Simulation summary

According to r2SCAN molecular dynamics, the recoil ejection of TiCl2 from the surface of initially bare TiN(100) surface with N replaced by 3 Cl (2.8 per nm²) (outward-normal kick to the whole TiCl2 group incl. shared ligands, 3 Ti-N and 5 Cl-Ti bonds to the surface, Ti 2.69 Å below the highest atom, 0.71 nm² cell, 0 K) (remark: not checked against measurements) has an estimated outward translational kinetic energy of emitted TiCl2 far from the surface, given a recoil of 11.29 eV of 0.31 eV, an estimated outward translational kinetic energy of emitted TiCl2 far from the surface, given a recoil of 11.91 eV of 1.01 eV and an estimated outward translational kinetic energy of emitted TiCl2 far from the surface, given a recoil of 13.02 eV of 1.85 eV.